Simulation summary

Pb₂Sn₄S₄TeSe [Cm], 2/2 superlattice / r²SCAN / mean distance from Se to its 6 nearest neighbours: 3.058 Å / mean distance from Te to its 6 nearest neighbours: 3.155 Å